formula & symmetry & method & volume [Å³/atom] \\
\hline
TiNbMo$_{2}$ & Imm2, No. 44 & PET-OMAD-S (machine-learned potential) & 15.9 \\